DFT results

* Fe4 W1 (space group I4/mmm): rVV10 density of states within about 0.2 eV of the Fermi level 0.715 states/eV per atom, spin polarisation near the Fermi level 14.76 %, largest spin moment on one atom 2.468 μB
* B1 Li1 O3 Zn1 (space group P1̄): MACE-MPA-0+D3(BJ) (machine-learned potential) bulk modulus 69 GPa
* Ba4 Po1 Te3 (space group Pm3̄m): HSE12 volume 44.2 Å³ per atom
* As4 Ba3 Mg2 (space group C2/m), at 6 GPa: PBEsol volume 25.7 Å³ per atom
* AgAl5 (space group Pmmm): PBEsol (remark: without LO-TO splitting) top optical phonon 311 cm⁻¹
* Hf3 Pt1 Se6 Te2 (space group P2/m): MN12-SX calculated smallest direct gap 0.451 eV
* Ge4 Si2 Ta3 (space group C222): r2SCAN volume 15.5 Å³ per atom
* Rh5Au4 (space group I4/mmm): BEEF-vdW energy of formation 0.19 eV per atom